Within r2SCAN on HSE06 geometries, Hg on Al's site in wurtzite AlN [P63mc] (charge +1, spin 1, about Cs symmetry, nucleus: Al with 4 N at 1.88 to 1.90 Å, 1.9 Å from the atom with the most spin, mean of 2 alike) (remark: the isotropic part lacks core polarization) is found to have an isotropic hyperfine parameter a for ²⁷Al of -9.27 MHz and an axial part b of the aluminum-27 hyperfine interaction (A∥ = A$_{iso}$ + 2b) of 0.29 MHz.
A defect pair of a magnesium-for-aluminum substitution and a gallium-for-aluminum substitution in theta-alumina (charge 0, spin 1/2, on the Al site with 4 O at a mean 1.77 Å and the Al site with 6 O at a mean 1.93 Å, about C1 symmetry, nucleus: Al with 6 O at 1.87 to 1.97 Å, 1.97 Å from the atom with the most spin) was studied in r2SCAN on HSE06 geometries (remark: HSE06, which gave the structure, may spread the hole too far; the isotropic part lacks core polarization), where its isotropic hyperfine parameter a for ²⁷Al equals -13.1 MHz and its axial part b of the aluminum-27 hyperfine interaction (A∥ = A$_{iso}$ + 2b) equals 0.62 MHz.